{"formula": "MgPb2Zn3Te6", "sg": "P3m1", "case": "on the lattice of MgHg2Zn3Te6", "xc": "HSE06", "calculated bandgap [eV]": 0.98}